{"compound": "NbVW", "space_group": "P-3m1", "system": "sheared by +5.4% between the [0001] and [1-100] axes", "method": "r²SCAN", "theoretical band gap [eV]": 0.00}
{"compound": "Pb2CdSnSe4", "space_group": "R-3m", "method": "GGA-PBEsol", "formation energy [eV per atom]": -0.50}
{"compound": "MgRh5", "space_group": "P-62m", "method": "AM05", "formation energy [eV per atom]": -0.06}
{"compound": "W2TiB2", "space_group": "P4/mbm", "method": "r²SCAN", "phonon-limited resistivity at 300 K [μΩ cm]": 14.2}
{"compound": "MoIr", "space_group": "P4/mmm", "method": "r²SCAN", "lowest optical phonon at the zone centre (negative if imaginary) [cm⁻¹]": 136.7}
{"compound": "NaAg3HfS4", "space_group": "P-43m", "method": "AM05", "formation energy [eV per atom]": -0.73}
{"compound": "HgPb2Br4", "space_group": "C2/m", "method": "HSE", "electron effective mass [electron masses]": 0.25}
{"compound": "NiGe2", "space_group": "Pnnm", "method": "SG4", "density of states within about 0.2 eV of the Fermi level [states/eV per atom]": 0.363}
{"compound": "Nb6C2N", "space_group": "P312", "method": "HSE", "longitudinal speed of sound in a polycrystal [km/s]": 7.498, "transverse speed of sound in a polycrystal [km/s]": 4.100, "elastic Debye temperature [K]": 570.2}
{"compound": "BeMg2CdTe4", "space_group": "P-42m", "method": "SevenNet-l3i5 (machine-learned potential)", "transverse speed of sound in a polycrystal [km/s]": 1.855, "elastic Debye temperature [K]": 195.1}
{"compound": "Ti2Ag", "space_group": "I4/mmm", "method": "r²SCAN", "density of states within about 0.2 eV of the Fermi level [states/eV per atom]": 0.611, "mean Fermi velocity [10⁵ m/s]": 3.723}
{"compound": "YScAg2S4", "space_group": "Cmm2", "method": "LDA", "formation energy [eV per atom]": -1.40}
{"compound": "TaPd2P2", "space_group": "P-3m1", "method": "PET-OMat-S (machine-learned potential)", "formation energy [eV per atom]": -0.46}
{"compound": "Cd4Zn3S6Se", "space_group": "R3m", "system": "biaxial ε_∥ = +1%, (0001) plane", "method": "Stillinger-Weber (force field)", "volume [Å³ per atom]": 23.2}
{"compound": "chalcostibite CuSbS2", "space_group": "Pnma", "method": "r²SCAN", "longest distance from Cu to its first shell of neighbours [Å]": 2.307}
{"compound": "Li2AgBiBr6", "space_group": "R3", "system": "(0001) plane strained biaxially by +3%, remaining dimensions unchanged", "method": "r²SCAN", "static dielectric constant": 21.5}
{"compound": "Sr2LuAgF8", "space_group": "I4/mmm", "method": "r²SCAN", "electron effective mass [electron masses]": 0.58}
{"compound": "TaTi3CN3", "space_group": "P4mm", "method": "PET-OMat-S (machine-learned potential)", "formation energy [eV per atom]": -1.41}
{"compound": "Cs2PoBrCl5", "space_group": "I4mm", "method": "HSE", "remark": "doubtful: it includes the strain energy of another functional's geometry", "energy of mixing from Cs2PoBr6 and Cs2PoCl6 in the Fm-3m structure [meV/atom]": 1.879}
{"compound": "Ba2HgO2Cl2", "space_group": "C2/m", "method": "GGA-PBEsol", "electron effective mass [electron masses]": 0.60}
{"compound": "Ca2Ge2Te3Se", "space_group": "Pm", "method": "r²SCAN", "mean distance from Te to its 6 nearest neighbours [Å]": 3.088, "mean distance from Se to its 6 nearest neighbours [Å]": 2.993}
{"compound": "CdN6", "space_group": "C2", "method": "r²SCAN", "hole mass (harmonic mean over directions) [m_e]": 2.368}
{"compound": "Al5NAs4", "space_group": "R3m", "method": "HSE", "volume [Å³ per atom]": 20.2}
{"compound": "NbMoPd", "space_group": "P4/nmm", "system": "biaxial ε_∥ = -2%, (001) plane", "method": "HSE", "theoretical band gap [eV]": 0.00}